Computed values

gas-phase abstraction pathway from Si(OCH3)4 + CH3 to Si(OCH2)(OCH3)3 + CH4 | r2SCAN-D4//ωB97X-D3(BJ) (remark: the same calculation in ωB97M-V missed its lab check on activation energies) | H(TS) − H(separated reactants) at 298 K on the doublet (S = 1/2) surface: 27.7 kJ/mol
Ti(CH2)Cl3 + HCl abstraction channel of the gas-phase Cl + Ti(CH3)Cl3 reaction | PW6B95-D3(BJ)//ωB97X-D3(BJ) (remark: the same calculation in ωB97M-V missed its lab check on activation energies) | H(TS) − H(separated reactants) at 298 K on the doublet (S = 1/2) surface: -12.5 kJ/mol
gas-phase ligand exchange MoO2I2 + (CH3)2NNH2 → MoO2(CH3N(CH3)NH)I + HI | ωB97M-V//ωB97X-D3(BJ) (remark: this method missed its lab check on activation energies) | singlet TS enthalpy relative to isolated reactants (T = 298 K): 1.0 kJ/mol
the gas-phase protolysis GeCl2(OH)2 + H2O → GeCl(OH)3 + HCl | PW6B95-D3(BJ)//ωB97X-D3(BJ) (remark: the same calculation in ωB97M-V missed its lab check on activation energies; part of the path wasn't followed, so the barrier may be higher) | singlet TS enthalpy relative to isolated reactants (T = 298 K): 48.2 kJ/mol
gas-phase silylation MoCp2Cl2 + SiH4 → Mo(SiH3)CpCl2 + CpH | ωB97M-V//ωB97X-D3(BJ) (remark: not checked against measurements; part of the path wasn't followed, so the barrier may be higher) | singlet TS enthalpy relative to isolated reactants (T = 298 K): 199.2 kJ/mol
protolytic elimination of HCl from WO(OH)Cl3 + H2O to form WO(OH)2Cl2 in the gas phase | CCSD(T)//ωB97X-D3(BJ) (remark: the same calculation in ωB97M-V missed its lab check on activation energies; its basis overbinds saddles with such heavy atoms, so the barrier is probably too low) | singlet TS enthalpy relative to isolated reactants (T = 298 K): -3.3 kJ/mol
insertion Ti(CH3)Cl3(g) + SiF2(g) → Ti(SiClF2)(CH3)Cl2(g) | ωB97M-V//ωB97X-D3(BJ) (remark: this method missed its lab check on activation energies) | singlet TS enthalpy relative to isolated reactants (T = 298 K): 2.1 kJ/mol
the gas-phase protolysis SiF2I2 + HI → SiFI3 + HF | PBE0-D3(BJ)//ωB97X-D3(BJ) (remark: the same calculation in ωB97M-V missed its lab check on activation energies) | singlet TS enthalpy relative to isolated reactants (T = 298 K): 154.0 kJ/mol
gas-phase reaction Ru(cymene) + C6H5OH → RuH(OC6H5)(cymene), second reactant: a molecular model of a phenolic hydroxyl; surface modeled: an oxidised carbon mask, or a resist; cymene: p-cymene | PBE0-D3(BJ)//ωB97X-D3(BJ) (ωB97X-V for some structures) (remark: not checked against measurements; another of the model's groups binds in the highest saddle, which may lie too low) | activation enthalpy at 298 K relative to the separated reactants on the triplet surface: -10.1 kJ/mol
the gas-phase ligand exchange TaBr5 + SiH2I2 → TaBr4I + SiH2BrI | r2SCAN-D4//ωB97X-D3(BJ) (remark: not checked against measurements) | singlet TS enthalpy relative to isolated reactants (T = 298 K): 69.9 kJ/mol
protolytic elimination of HCl from RuCl3F + HF to form RuCl2F2 in the gas phase | ωB97M-V//ωB97X-D3(BJ) (remark: this method missed its lab check on activation energies; a ground state's spin is unsure; spin-contaminated) | singlet TS enthalpy relative to isolated reactants (T = 298 K): 52.5 kJ/mol
protolytic elimination of HCl from RhCl3 + HBr to form RhBrCl2 in the gas phase | ωB97M-V//ωB97X-D3(BJ) (remark: this method missed its lab check on activation energies; the saddle lies below the separated products; a ground state's spin is unsure) | singlet TS enthalpy relative to isolated reactants (T = 298 K): -24.9 kJ/mol
Pt(CH3)2(CO) + CH3CH2I → Pt(C2H5)(CH3)2I(CO) (gas phase, oxidative addition) | ωB97M-V//ωB97X-D3(BJ) (remark: this method missed its lab check on activation energies; backside and radical paths weren't searched) | singlet TS enthalpy relative to isolated reactants (T = 298 K): 35.1 kJ/mol
protolytic elimination of HCl from Mo(NH2)Cl4 + NH3 to form Mo(NH2)2Cl3 in the gas phase | CCSD(T)//ωB97X-D3(BJ) (remark: the same calculation in ωB97M-V missed its lab check on activation energies; its basis overbinds saddles with such heavy atoms, so the barrier is probably too low) | H(TS) − H(separated reactants) at 298 K on the doublet (S = 1/2) surface: 25.6 kJ/mol
gas-phase abstraction pathway from AlH(CH3)2 + CF3 to AlH(CH2)(CH3) + CHF3 | PW6B95-D3(BJ)//ωB97X-D3(BJ) (remark: the same calculation in ωB97M-V missed its lab check on activation energies) | H(TS) − H(separated reactants) at 298 K on the doublet (S = 1/2) surface: 25.9 kJ/mol
gas-phase [Co(tmeda)Cl2] + O ⟶ [Co(CH3N(CH2)CH2CH2N(CH3)CH3)Cl2] + OH, tmeda: tetramethylethylenediamine | r2SCAN-D4//ωB97X-D3(BJ) (remark: the same calculation in ωB97M-V missed its lab check on activation energies; the saddle lies below the separated products; spin-contaminated; a far lower saddle may exist) | H(TS) − H(separated reactants) at 298 K on the doublet (S = 1/2) surface: -149.2 kJ/mol